DFT results

(101)-oriented SiO2 in the alpha-cristobalite phase with 4.9 surface Cl atoms per nm², etch step (*O)3SiCl + Cl2(g) → (*O)2SiCl2 + *OCl (Cl2 breaking the Si-O back bond), 1.63 nm² cell by HSE06-D3(BJ)//r2SCAN+rVV10 (remark: r2SCAN+rVV10 missed its lab check on barriers; a lower path may exist) → activation barrier (from the adsorbed state) 3.28 eV, transition-state energy (relative to the separated reactants) 3.00 eV, reverse barrier 0.79 eV, overall barrier (largest rise from any state to a later one) 3.28 eV